{"formula": "Br6 Cd1 Rh1", "sg": "R-3, no. 148", "xc": "r2SCAN meta-GGA", "density [g/cc]": 5.368, "mean NN distance [Å]": 2.525, "lattice constant a [Å]": 6.517, "length of lattice vector c [Å]": 17.53, "first-shell ⟨d⟩ at the Br site [Å]": 2.485}
{"formula": "Mn2Ni2PdCu", "sg": "I4mm", "xc": "r2SCAN meta-GGA", "density [g/cc]": 8.596, "mean NN distance [Å]": 2.523, "lattice constant a [Å]": 4.213, "length of lattice vector c [Å]": 17.29}
{"formula": "HgPbF6", "sg": "R-3", "xc": "r2SCAN meta-GGA", "density [g/cc]": 6.825, "mean NN distance [Å]": 2.114, "lattice constant a [Å]": 5.260, "length of lattice vector c [Å]": 15.90, "mean Pb-site bond distance (CN = 6) [Å]": 2.087}
{"formula": "Mg2Cd2S3Se", "sg": "Cmm2", "xc": "HSE06 hybrid DFT", "density [g/cc]": 3.742, "mean NN distance [Å]": 2.496}
{"formula": "Ag5 V2", "sg": "I4/mmm, no. 139", "xc": "DFT (PBEsol)", "density [g/cc]": 9.753, "mean NN distance [Å]": 2.715, "lattice constant a [Å]": 2.717, "length of lattice vector c [Å]": 29.59, "mean V-site bond distance (CN = 12) [Å]": 2.752}
{"formula": "TaWNb2Si4As4", "sg": "I4mm", "xc": "r2SCAN meta-GGA", "density [g/cc]": 8.363, "mean NN distance [Å]": 2.597, "lattice constant a [Å]": 4.943, "length of lattice vector c [Å]": 15.64, "mean As-site bond distance (CN = 9) [Å]": 2.855}
{"formula": "joséite-B (Bi4Te2S)", "xc": "r²SCAN+D3(BJ)", "density [g/cc]": 8.150, "mean NN distance [Å]": 3.025, "lattice constant a [Å]": 4.342, "length of lattice vector c [Å]": 42.05, "first-shell ⟨d⟩ at the Bi site [Å]": 3.027, "measured": "density = 8.44 g/cm³ (joséite-B), a = 4.33, c = 40.75 Å (joséite-B)"}
{"formula": "Au4 La3 Pb4 Y1", "sg": "C2/m, no. 12", "xc": "r2SCAN meta-GGA", "density [g/cc]": 10.89, "mean NN distance [Å]": 2.951, "lattice constant a [Å]": 18.04, "b lattice parameter [Å]": 4.774, "length of lattice vector c [Å]": 8.429, "angle between the a and c axes of the conventional cell [°]": 116.9}
{"formula": "Mo3Si5C8", "sg": "P3m1", "xc": "DFT (PBEsol)", "density [g/cc]": 4.854, "mean NN distance [Å]": 1.912, "lattice constant a [Å]": 3.090, "length of lattice vector c [Å]": 21.69, "mean Mo-site bond distance (CN = 4) [Å]": 2.038}
{"formula": "Co1 Fe1 Pt2", "sg": "P4/mmm, no. 123", "xc": "DFT (PBEsol)", "density [g/cc]": 15.92, "mean NN distance [Å]": 2.642, "lattice constant a [Å]": 3.774, "length of lattice vector c [Å]": 3.699, "mean Fe-site bond distance (CN = 12) [Å]": 2.651}
{"formula": "Sb1 Se2", "sg": "C2/m, no. 12", "case": "C2 starting geometry", "xc": "r²SCAN+D3(BJ)", "density [g/cc]": 5.671, "mean NN distance [Å]": 2.523, "lattice constant a [Å]": 16.30, "b lattice parameter [Å]": 4.057, "length of lattice vector c [Å]": 12.17, "angle between the a and c axes of the conventional cell [°]": 125.5}
{"formula": "Ca1 N2 O8 Zr1", "sg": "P-3, no. 147", "xc": "r2SCAN meta-GGA", "density [g/cc]": 3.628, "mean NN distance [Å]": 1.532, "lattice constant a [Å]": 4.614, "length of lattice vector c [Å]": 7.132, "mean Zr-site bond distance (CN = 6) [Å]": 2.088}
{"formula": "Pt4Ru5", "sg": "I4/mmm", "xc": "r2SCAN meta-GGA", "density [g/cc]": 16.54, "mean NN distance [Å]": 2.682, "lattice constant a [Å]": 2.709, "length of lattice vector c [Å]": 35.20, "mean Pt-site bond distance (CN = 12) [Å]": 2.772}
{"formula": "Mg1 Pb3 Se3 Te1", "sg": "Pm, no. 6", "xc": "DFT (PBEsol)", "density [g/cc]": 7.537, "mean NN distance [Å]": 2.918, "lattice constant a [Å]": 7.452, "b lattice parameter [Å]": 4.255, "length of lattice vector c [Å]": 7.464, "angle between the a and c axes of the conventional cell [°]": 109.9}
{"formula": "C1 Ge1 Sn2", "sg": "P-6m2, no. 187", "xc": "r2SCAN meta-GGA", "density [g/cc]": 5.769, "mean NN distance [Å]": 2.261, "lattice constant a [Å]": 3.983, "length of lattice vector c [Å]": 13.49, "mean C-site bond distance (CN = 4) [Å]": 2.205}
{"formula": "Ba2 Bi2 S7", "sg": "Imma, no. 74", "xc": "r2SCAN meta-GGA", "density [g/cc]": 4.803, "mean NN distance [Å]": 2.627, "lattice constant a [Å]": 10.99, "b lattice parameter [Å]": 11.21, "length of lattice vector c [Å]": 10.30, "first-shell ⟨d⟩ at the S site [Å]": 2.609}